Nb in Im-3m, Ag on Nb's site by PBEsol (remark: this method makes the host too soft in shear; this method missed its lab check) → change in defect formation energy at -1.5% volumetric strain under hydrostatic deformation -20 meV, change in defect formation energy at +1.5% volumetric strain under hydrostatic deformation 17 meV, E$_f$(ε) − E$_f$(0) for biaxial strain ε = -2% in the (110) plane -6 meV, E$_f$(ε) − E$_f$(0) for biaxial strain ε = +2% in the (110) plane 40 meV, formation energy relative to the unstrained crystal at -1% strain under [100] uniaxial stress -6 meV, formation energy relative to the unstrained crystal at +1% strain under [100] uniaxial stress 2 meV
4H-SiC in P63mc, B on C's site next to B on Si's site, in its lowest form at each charge by HSE06 (remark: not checked against measurements) → ΔE$_f$ (q = 0) at a hydrostatic volume change ΔV/V$_0$ = -1.5% -4 meV, ΔE$_f$ (q = 0) at a hydrostatic volume change ΔV/V$_0$ = +1.5% -2 meV, E$_{form}$(ε$_{biax}$ = -2%) − E$_{form}$(ε$_{biax}$ = 0), (001) plane, q = 0 -91 meV, E$_{form}$(ε$_{biax}$ = +2%) − E$_{form}$(ε$_{biax}$ = 0), (001) plane, q = 0 -30 meV, strain-induced shift in formation energy for the lowest-energy defect orientation, uniaxial stress along [100], -1% strain, q = 0 -24 meV, strain-induced shift in formation energy for the lowest-energy defect orientation, uniaxial stress along [100], +1% strain, q = 0 -6 meV
tetragonal MoSi$_2$, Au incorporated on the Mo sublattice by PBEsol (remark: not checked against measurements) → change in defect formation energy at -1.5% volumetric strain under hydrostatic deformation 126 meV, change in defect formation energy at +1.5% volumetric strain under hydrostatic deformation -126 meV, E$_f$(ε) − E$_f$(0) for biaxial strain ε = -2% in the (001) plane 352 meV, E$_f$(ε) − E$_f$(0) for biaxial strain ε = +2% in the (001) plane -416 meV, formation energy relative to the unstrained crystal at -1% strain under [100] uniaxial stress 62 meV, formation energy relative to the unstrained crystal at +1% strain under [100] uniaxial stress -80 meV
HfO$_2$ in Pca2$_1$, complex formed by F incorporated on the O sublattice and Ti incorporated on the Hf sublattice, most stable geometry for each charge state by HSE06 (remark: the supercell may bias an open shell's anisotropy; not checked against measurements) → hydrostatic strain-induced shift in formation energy for charge state q = -1 at ΔV/V = -1.5%, with E$_F$ at the valence band maximum 58 meV, hydrostatic strain-induced shift in formation energy for charge state q = -1 at ΔV/V = +1.5%, with E$_F$ at the valence band maximum -56 meV, ΔE$_{form}$ (-2% biaxial strain, (001) plane, q = -1, E$_F$ at VBM) -4 meV, ΔE$_{form}$ (+2% biaxial strain, (001) plane, q = -1, E$_F$ at VBM) -54 meV, ΔE$_f$ (q = -1, E$_F$ = E$_{VBM}$) at -1% strain under uniaxial stress along [100] -19 meV, ΔE$_f$ (q = -1, E$_F$ = E$_{VBM}$) at +1% strain under uniaxial stress along [100] 16 meV
wurtzite ZnO in P6$_3$mc, As incorporated on the Zn sublattice, most stable geometry for each charge state by HSE06 (remark: not checked against measurements) → hydrostatic strain-induced shift in formation energy for charge state q = +3 at ΔV/V = -1.5%, with E$_F$ at the valence band maximum 206 meV, hydrostatic strain-induced shift in formation energy for charge state q = +3 at ΔV/V = +1.5%, with E$_F$ at the valence band maximum -212 meV, ΔE$_{form}$ (-2% biaxial strain, (001) plane, q = +3, E$_F$ at VBM) 373 meV, ΔE$_{form}$ (+2% biaxial strain, (001) plane, q = +3, E$_F$ at VBM) -426 meV, ΔE$_f$ (q = +3, E$_F$ = E$_{VBM}$) at -1% strain under uniaxial stress along [100] 105 meV, ΔE$_f$ (q = +3, E$_F$ = E$_{VBM}$) at +1% strain under uniaxial stress along [100] -9 meV
alpha-GaN, interstitial Rh atom, most stable geometry for each charge state by HSE06 (remark: not checked against measurements) → hydrostatic strain-induced shift in formation energy for charge state q = -1 at ΔV/V = -1.5%, with E$_F$ at the valence band maximum 410 meV, hydrostatic strain-induced shift in formation energy for charge state q = -1 at ΔV/V = +1.5%, with E$_F$ at the valence band maximum -397 meV, ΔE$_{form}$ (-2% biaxial strain, (001) plane, q = -1, E$_F$ at VBM) 858 meV, ΔE$_{form}$ (+2% biaxial strain, (001) plane, q = -1, E$_F$ at VBM) -969 meV, strain-induced shift in formation energy for the lowest-energy defect orientation, uniaxial stress along [100], -1% strain, q = -1, E$_F$ = E$_{VBM}$ 41 meV, strain-induced shift in formation energy for the lowest-energy defect orientation, uniaxial stress along [100], +1% strain, q = -1, E$_F$ = E$_{VBM}$ -222 meV
HfZrO$_4$ in Pc, S incorporated on the O sublattice, atomically ordered alloy, global-minimum geometry for each charge state q by HSE06 (remark: the supercell may bias an open shell's anisotropy; not checked against measurements) → hydrostatic strain-induced shift in formation energy for charge state q = -1 at ΔV/V = -1.5%, with E$_F$ at the valence band maximum 241 meV, hydrostatic strain-induced shift in formation energy for charge state q = -1 at ΔV/V = +1.5%, with E$_F$ at the valence band maximum -230 meV, ΔE$_{form}$ (-2% biaxial strain, (001) plane, q = -1, E$_F$ at VBM) 448 meV, ΔE$_{form}$ (+2% biaxial strain, (001) plane, q = -1, E$_F$ at VBM) -418 meV, ΔE$_f$ (q = -1, E$_F$ = E$_{VBM}$) at -1% strain under uniaxial stress along [100] 46 meV, ΔE$_f$ (q = -1, E$_F$ = E$_{VBM}$) at +1% strain under uniaxial stress along [100] -42 meV
B2 NiAl in Pm$\bar{3}$m, Mg incorporated on the Al sublattice by PBEsol (remark: not checked against measurements) → change in defect formation energy at -1.5% volumetric strain under hydrostatic deformation 51 meV, change in defect formation energy at +1.5% volumetric strain under hydrostatic deformation -51 meV, E$_f$(ε) − E$_f$(0) for biaxial strain ε = -2% in the (001) plane 46 meV, E$_f$(ε) − E$_f$(0) for biaxial strain ε = +2% in the (001) plane -46 meV, formation energy relative to the unstrained crystal at -1% strain under [100] uniaxial stress 7 meV, formation energy relative to the unstrained crystal at +1% strain under [100] uniaxial stress -7 meV
cubic BAs, As monovacancy, most stable geometry for each charge state by HSE06 (remark: the same atoms are lower as another defect; not checked against measurements) → hydrostatic strain-induced shift in formation energy for charge state q = +1 at ΔV/V = -1.5%, with E$_F$ at the valence band maximum -24 meV, hydrostatic strain-induced shift in formation energy for charge state q = +1 at ΔV/V = +1.5%, with E$_F$ at the valence band maximum 9 meV, ΔE$_f$ at -2% biaxial strain in the (001) plane, lowest-energy defect orientation, q = +1, E$_F$ = E$_{VBM}$ 1 meV, ΔE$_f$ at +2% biaxial strain in the (001) plane, lowest-energy defect orientation, q = +1, E$_F$ = E$_{VBM}$ 163 meV, strain-induced shift in formation energy for the lowest-energy defect orientation, uniaxial stress along [110], -1% strain, q = +1, E$_F$ = E$_{VBM}$ 53 meV, strain-induced shift in formation energy for the lowest-energy defect orientation, uniaxial stress along [110], +1% strain, q = +1, E$_F$ = E$_{VBM}$ 47 meV
InGaZnO$_4$ in P2/m, complex formed by Sn incorporated on the In sublattice and a Zn antisite on the Ga site, ordered cation distribution, stable (not metastable) configuration for each charge state by HSE06 (remark: not checked against measurements) → ΔE$_f$ (q = 0) at a hydrostatic volume change ΔV/V$_0$ = -1.5% 24 meV, ΔE$_f$ (q = 0) at a hydrostatic volume change ΔV/V$_0$ = +1.5% -28 meV, E$_{form}$(ε$_{biax}$ = -2%) − E$_{form}$(ε$_{biax}$ = 0), (001) plane, q = 0 -28 meV, E$_{form}$(ε$_{biax}$ = +2%) − E$_{form}$(ε$_{biax}$ = 0), (001) plane, q = 0 71 meV, ΔE$_f$ (q = 0) at -1% strain under uniaxial stress along [100] -17 meV, ΔE$_f$ (q = 0) at +1% strain under uniaxial stress along [100] 19 meV
B2 RuAl, Zr incorporated on the Ru sublattice by PBEsol (remark: not checked against measurements) → change in defect formation energy at -1.5% volumetric strain under hydrostatic deformation 210 meV, change in defect formation energy at +1.5% volumetric strain under hydrostatic deformation -206 meV, E$_f$(ε) − E$_f$(0) for biaxial strain ε = -2% in the (001) plane 286 meV, E$_f$(ε) − E$_f$(0) for biaxial strain ε = +2% in the (001) plane -293 meV, formation energy relative to the unstrained crystal at -1% strain under [100] uniaxial stress 48 meV, formation energy relative to the unstrained crystal at +1% strain under [100] uniaxial stress -50 meV
Si2N2O in Cmc21, F on O's site next to a vacancy of N, in its lowest form at each charge by HSE06 (remark: the supercell may bias an open shell's anisotropy; not checked against measurements) → hydrostatic strain-induced shift in formation energy for charge state q = -1 at ΔV/V = -1.5%, with E$_F$ at the valence band maximum -51 meV, hydrostatic strain-induced shift in formation energy for charge state q = -1 at ΔV/V = +1.5%, with E$_F$ at the valence band maximum 60 meV, ΔE$_{form}$ (-2% biaxial strain, (001) plane, q = -1, E$_F$ at VBM) 36 meV, ΔE$_{form}$ (+2% biaxial strain, (001) plane, q = -1, E$_F$ at VBM) -35 meV, ΔE$_f$ (q = -1, E$_F$ = E$_{VBM}$) at -1% strain under uniaxial stress along [100] -47 meV, ΔE$_f$ (q = -1, E$_F$ = E$_{VBM}$) at +1% strain under uniaxial stress along [100] 33 meV
monoclinic ZrO2 in P21/c, Al on Zr's site next to a vacancy of O, in its lowest form at each charge by HSE06 (remark: the supercell may bias an open shell's anisotropy; a doubtful electronic state; not checked against measurements) → ΔE$_f$ (q = 0) at a hydrostatic volume change ΔV/V$_0$ = -1.5% -62 meV, ΔE$_f$ (q = 0) at a hydrostatic volume change ΔV/V$_0$ = +1.5% 58 meV, E$_{form}$(ε$_{biax}$ = -2%) − E$_{form}$(ε$_{biax}$ = 0), (001) plane, q = 0 -270 meV, E$_{form}$(ε$_{biax}$ = +2%) − E$_{form}$(ε$_{biax}$ = 0), (001) plane, q = 0 154 meV, ΔE$_f$ (q = 0) at -1% strain under uniaxial stress along [100] -12 meV, ΔE$_f$ (q = 0) at +1% strain under uniaxial stress along [100] 13 meV
wurtzite AlN in P63mc, S on N's site, in its lowest form at each charge by HSE06 (remark: not checked against measurements) → hydrostatic strain-induced shift in formation energy for charge state q = +1 at ΔV/V = -1.5%, with E$_F$ at the valence band maximum 244 meV, hydrostatic strain-induced shift in formation energy for charge state q = +1 at ΔV/V = +1.5%, with E$_F$ at the valence band maximum -238 meV, ΔE$_{form}$ (-2% biaxial strain, (001) plane, q = +1, E$_F$ at VBM) 311 meV, ΔE$_{form}$ (+2% biaxial strain, (001) plane, q = +1, E$_F$ at VBM) -292 meV, strain-induced shift in formation energy for the lowest-energy defect orientation, uniaxial stress along [100], -1% strain, q = +1, E$_F$ = E$_{VBM}$ 48 meV, strain-induced shift in formation energy for the lowest-energy defect orientation, uniaxial stress along [100], +1% strain, q = +1, E$_F$ = E$_{VBM}$ -51 meV
C54-TiSi$_2$, Fe incorporated on the Ti sublattice by PBEsol (remark: not checked against measurements) → change in defect formation energy at -1.5% volumetric strain under hydrostatic deformation -122 meV, change in defect formation energy at +1.5% volumetric strain under hydrostatic deformation 116 meV, E$_f$(ε) − E$_f$(0) for biaxial strain ε = -2% in the (001) plane -322 meV, E$_f$(ε) − E$_f$(0) for biaxial strain ε = +2% in the (001) plane 227 meV, formation energy relative to the unstrained crystal at -1% strain under [100] uniaxial stress -72 meV, formation energy relative to the unstrained crystal at +1% strain under [100] uniaxial stress 62 meV
periclase (MgO), Sn incorporated on the Mg sublattice, most stable geometry for each charge state by HSE06 (remark: not checked against measurements) → ΔE$_f$ (q = 0) at a hydrostatic volume change ΔV/V$_0$ = -1.5% 275 meV, ΔE$_f$ (q = 0) at a hydrostatic volume change ΔV/V$_0$ = +1.5% -266 meV, E$_{form}$(ε$_{biax}$ = -2%) − E$_{form}$(ε$_{biax}$ = 0), (001) plane, q = 0 532 meV, E$_{form}$(ε$_{biax}$ = +2%) − E$_{form}$(ε$_{biax}$ = 0), (001) plane, q = 0 -452 meV, ΔE$_f$ (q = 0) at -1% strain under uniaxial stress along [110] 118 meV, ΔE$_f$ (q = 0) at +1% strain under uniaxial stress along [110] -116 meV
Si-I, complex formed by substitutional Al and an interstitial Ni atom, most stable geometry for each charge state by HSE06 → hydrostatic strain-induced shift in formation energy for charge state q = -1 at ΔV/V = -1.5%, with E$_F$ at the valence band maximum 86 meV, hydrostatic strain-induced shift in formation energy for charge state q = -1 at ΔV/V = +1.5%, with E$_F$ at the valence band maximum -85 meV, ΔE$_f$ at -2% biaxial strain in the (001) plane, lowest-energy defect orientation, q = -1, E$_F$ = E$_{VBM}$ 28 meV, ΔE$_f$ at +2% biaxial strain in the (001) plane, lowest-energy defect orientation, q = -1, E$_F$ = E$_{VBM}$ -325 meV, strain-induced shift in formation energy for the lowest-energy defect orientation, uniaxial stress along [110], -1% strain, q = -1, E$_F$ = E$_{VBM}$ -59 meV, strain-induced shift in formation energy for the lowest-energy defect orientation, uniaxial stress along [110], +1% strain, q = -1, E$_F$ = E$_{VBM}$ -86 meV
monoclinic Ga$_2$O$_3$, P incorporated on the O sublattice, most stable geometry for each charge state by HSE06 (remark: not checked against measurements) → hydrostatic strain-induced shift in formation energy for charge state q = -1 at ΔV/V = -1.5%, with E$_F$ at the valence band maximum 258 meV, hydrostatic strain-induced shift in formation energy for charge state q = -1 at ΔV/V = +1.5%, with E$_F$ at the valence band maximum -252 meV, ΔE$_{form}$ (-2% biaxial strain, (001) plane, q = -1, E$_F$ at VBM) 236 meV, ΔE$_{form}$ (+2% biaxial strain, (001) plane, q = -1, E$_F$ at VBM) -359 meV, ΔE$_f$ (q = -1, E$_F$ = E$_{VBM}$) at -1% strain under uniaxial stress along [100] -3 meV, ΔE$_f$ (q = -1, E$_F$ = E$_{VBM}$) at +1% strain under uniaxial stress along [100] 2 meV
β-Si$_3$N$_4$, interstitial O atom, most stable geometry for each charge state by HSE06 (remark: the supercell may bias an open shell's anisotropy; a charge isn't stable at this strain; not checked against measurements) → hydrostatic strain-induced shift in formation energy for charge state q = +1 at ΔV/V = -1.5%, with E$_F$ at the valence band maximum 252 meV, ΔE$_{form}$ (-2% biaxial strain, (001) plane, q = +1, E$_F$ at VBM) 728 meV, strain-induced shift in formation energy for the lowest-energy defect orientation, uniaxial stress along [100], -1% strain, q = +1, E$_F$ = E$_{VBM}$ 48 meV
BN in F-43m, C on B's site next to interstitial H, in its lowest form at each charge by HSE06 (remark: not checked against measurements) → hydrostatic strain-induced shift in formation energy for charge state q = +1 at ΔV/V = -1.5%, with E$_F$ at the valence band maximum 160 meV, hydrostatic strain-induced shift in formation energy for charge state q = +1 at ΔV/V = +1.5%, with E$_F$ at the valence band maximum -156 meV, ΔE$_f$ at -2% biaxial strain in the (001) plane, lowest-energy defect orientation, q = +1, E$_F$ = E$_{VBM}$ 435 meV, ΔE$_f$ at +2% biaxial strain in the (001) plane, lowest-energy defect orientation, q = +1, E$_F$ = E$_{VBM}$ -146 meV, strain-induced shift in formation energy for the lowest-energy defect orientation, uniaxial stress along [110], -1% strain, q = +1, E$_F$ = E$_{VBM}$ 35 meV, strain-induced shift in formation energy for the lowest-energy defect orientation, uniaxial stress along [110], +1% strain, q = +1, E$_F$ = E$_{VBM}$ -137 meV
α-Al2O3 in R-3c, Zn on Al's site, in its lowest form at each charge by HSE06 (remark: the supercell may bias an open shell's anisotropy; not checked against measurements) → hydrostatic strain-induced shift in formation energy for charge state q = +1 at ΔV/V = -1.5%, with E$_F$ at the valence band maximum 109 meV, hydrostatic strain-induced shift in formation energy for charge state q = +1 at ΔV/V = +1.5%, with E$_F$ at the valence band maximum -111 meV, ΔE$_{form}$ (-2% biaxial strain, (001) plane, q = +1, E$_F$ at VBM) 268 meV, strain-induced shift in formation energy for the lowest-energy defect orientation, uniaxial stress along [100], -1% strain, q = +1, E$_F$ = E$_{VBM}$ 50 meV
diamond (C), substitutional Sb, most stable geometry for each charge state by HSE06 → ΔE$_f$ (q = 0) at a hydrostatic volume change ΔV/V$_0$ = -1.5% 776 meV, ΔE$_f$ (q = 0) at a hydrostatic volume change ΔV/V$_0$ = +1.5% -757 meV, ΔE$_f$ at -2% biaxial strain in the (001) plane, lowest-energy defect orientation, q = 0 1723 meV, ΔE$_f$ at +2% biaxial strain in the (001) plane, lowest-energy defect orientation, q = 0 -2034 meV, strain-induced shift in formation energy for the lowest-energy defect orientation, uniaxial stress along [110], -1% strain, q = 0 381 meV
Mo in Im$\bar{3}$m, substitutional Li by PBEsol (remark: this method missed its lab check) → change in defect formation energy at -1.5% volumetric strain under hydrostatic deformation -82 meV, change in defect formation energy at +1.5% volumetric strain under hydrostatic deformation 68 meV, E$_f$(ε) − E$_f$(0) for biaxial strain ε = -2% in the (110) plane -147 meV, E$_f$(ε) − E$_f$(0) for biaxial strain ε = +2% in the (110) plane 76 meV, formation energy relative to the unstrained crystal at -1% strain under [100] uniaxial stress -30 meV, formation energy relative to the unstrained crystal at +1% strain under [100] uniaxial stress 19 meV
hexagonal La$_2$O$_3$, Al incorporated on the La sublattice, most stable geometry for each charge state by HSE06 (remark: the supercell may bias an open shell's anisotropy; not checked against measurements) → hydrostatic strain-induced shift in formation energy for charge state q = +1 at ΔV/V = -1.5%, with E$_F$ at the valence band maximum -38 meV, hydrostatic strain-induced shift in formation energy for charge state q = +1 at ΔV/V = +1.5%, with E$_F$ at the valence band maximum 19 meV, ΔE$_{form}$ (-2% biaxial strain, (001) plane, q = +1, E$_F$ at VBM) -432 meV, ΔE$_{form}$ (+2% biaxial strain, (001) plane, q = +1, E$_F$ at VBM) 373 meV, strain-induced shift in formation energy for the lowest-energy defect orientation, uniaxial stress along [100], -1% strain, q = +1, E$_F$ = E$_{VBM}$ -21 meV, strain-induced shift in formation energy for the lowest-energy defect orientation, uniaxial stress along [100], +1% strain, q = +1, E$_F$ = E$_{VBM}$ 7 meV
bixbyite In$_2$O$_3$, Co incorporated on the In sublattice, most stable geometry for each charge state by HSE06 (remark: the supercell may bias an open shell's anisotropy; not checked against measurements) → hydrostatic strain-induced shift in formation energy for charge state q = +1 at ΔV/V = -1.5%, with E$_F$ at the valence band maximum -197 meV, hydrostatic strain-induced shift in formation energy for charge state q = +1 at ΔV/V = +1.5%, with E$_F$ at the valence band maximum 185 meV, ΔE$_f$ at -2% biaxial strain in the (001) plane, lowest-energy defect orientation, q = +1, E$_F$ = E$_{VBM}$ -237 meV, ΔE$_f$ at +2% biaxial strain in the (001) plane, lowest-energy defect orientation, q = +1, E$_F$ = E$_{VBM}$ 278 meV, strain-induced shift in formation energy for the lowest-energy defect orientation, uniaxial stress along [110], -1% strain, q = +1, E$_F$ = E$_{VBM}$ -55 meV, strain-induced shift in formation energy for the lowest-energy defect orientation, uniaxial stress along [110], +1% strain, q = +1, E$_F$ = E$_{VBM}$ 29 meV
rock-salt ZrN in Fm-3m, Ru on Zr's site by PBEsol (remark: not checked against measurements) → change in defect formation energy at -1.5% volumetric strain under hydrostatic deformation -105 meV, change in defect formation energy at +1.5% volumetric strain under hydrostatic deformation 99 meV, E$_f$(ε) − E$_f$(0) for biaxial strain ε = -2% in the (001) plane -260 meV, E$_f$(ε) − E$_f$(0) for biaxial strain ε = +2% in the (001) plane 185 meV, formation energy relative to the unstrained crystal at -1% strain under [100] uniaxial stress -51 meV, formation energy relative to the unstrained crystal at +1% strain under [100] uniaxial stress 41 meV
zinc-blende GaAs in F$\bar{4}$3m, complex formed by an As antisite on the Ga site and O incorporated on the As sublattice, most stable geometry for each charge state by HSE06 → hydrostatic strain-induced shift in formation energy for charge state q = -1 at ΔV/V = -1.5%, with E$_F$ at the valence band maximum -103 meV, ΔE$_f$ at -2% biaxial strain in the (001) plane, lowest-energy defect orientation, q = -1, E$_F$ = E$_{VBM}$ -506 meV, strain-induced shift in formation energy for the lowest-energy defect orientation, uniaxial stress along [110], -1% strain, q = -1, E$_F$ = E$_{VBM}$ -209 meV, strain-induced shift in formation energy for the lowest-energy defect orientation, uniaxial stress along [110], +1% strain, q = -1, E$_F$ = E$_{VBM}$ -66 meV
body-centered cubic W, substitutional Fe by PBEsol (remark: this method missed its lab check) → change in defect formation energy at -1.5% volumetric strain under hydrostatic deformation -113 meV, change in defect formation energy at +1.5% volumetric strain under hydrostatic deformation 103 meV, E$_f$(ε) − E$_f$(0) for biaxial strain ε = -2% in the (110) plane -207 meV, E$_f$(ε) − E$_f$(0) for biaxial strain ε = +2% in the (110) plane 132 meV, formation energy relative to the unstrained crystal at -1% strain under [100] uniaxial stress -39 meV, formation energy relative to the unstrained crystal at +1% strain under [100] uniaxial stress 26 meV
Ta in Im-3m, Ag on Ta's site by PBEsol (remark: this method missed its lab check) → change in defect formation energy at -1.5% volumetric strain under hydrostatic deformation -23 meV, change in defect formation energy at +1.5% volumetric strain under hydrostatic deformation 19 meV, E$_f$(ε) − E$_f$(0) for biaxial strain ε = -2% in the (110) plane -36 meV, E$_f$(ε) − E$_f$(0) for biaxial strain ε = +2% in the (110) plane 18 meV, formation energy relative to the unstrained crystal at -1% strain under [100] uniaxial stress -5 meV, formation energy relative to the unstrained crystal at +1% strain under [100] uniaxial stress 2 meV
cassiterite (SnO$_2$), C incorporated on the O sublattice, most stable geometry for each charge state by HSE06 (remark: the supercell may bias an open shell's anisotropy; not checked against measurements) → hydrostatic strain-induced shift in formation energy for charge state q = -1 at ΔV/V = -1.5%, with E$_F$ at the valence band maximum 158 meV, hydrostatic strain-induced shift in formation energy for charge state q = -1 at ΔV/V = +1.5%, with E$_F$ at the valence band maximum -155 meV, ΔE$_{form}$ (-2% biaxial strain, (001) plane, q = -1, E$_F$ at VBM) 263 meV, ΔE$_{form}$ (+2% biaxial strain, (001) plane, q = -1, E$_F$ at VBM) -226 meV, strain-induced shift in formation energy for the lowest-energy defect orientation, uniaxial stress along [100], -1% strain, q = -1, E$_F$ = E$_{VBM}$ 27 meV, strain-induced shift in formation energy for the lowest-energy defect orientation, uniaxial stress along [100], +1% strain, q = -1, E$_F$ = E$_{VBM}$ -24 meV
α-quartz SiO2 in P3221, N on O's site next to interstitial Cu, in its lowest form at each charge by HSE06 (remark: not checked against measurements) → ΔE$_f$ (q = 0) at a hydrostatic volume change ΔV/V$_0$ = -1.5% 55 meV, ΔE$_f$ (q = 0) at a hydrostatic volume change ΔV/V$_0$ = +1.5% -53 meV, E$_{form}$(ε$_{biax}$ = -2%) − E$_{form}$(ε$_{biax}$ = 0), (001) plane, q = 0 166 meV, E$_{form}$(ε$_{biax}$ = +2%) − E$_{form}$(ε$_{biax}$ = 0), (001) plane, q = 0 -149 meV, strain-induced shift in formation energy for the lowest-energy defect orientation, uniaxial stress along [100], -1% strain, q = 0 35 meV, strain-induced shift in formation energy for the lowest-energy defect orientation, uniaxial stress along [100], +1% strain, q = 0 -40 meV
WC-type TaN, Fe incorporated on the Ta sublattice by PBEsol (remark: not checked against measurements) → change in defect formation energy at -1.5% volumetric strain under hydrostatic deformation -114 meV, change in defect formation energy at +1.5% volumetric strain under hydrostatic deformation 102 meV, E$_f$(ε) − E$_f$(0) for biaxial strain ε = -2% in the (001) plane -149 meV, E$_f$(ε) − E$_f$(0) for biaxial strain ε = +2% in the (001) plane 61 meV, formation energy relative to the unstrained crystal at -1% strain under [100] uniaxial stress -18 meV, formation energy relative to the unstrained crystal at +1% strain under [100] uniaxial stress 19 meV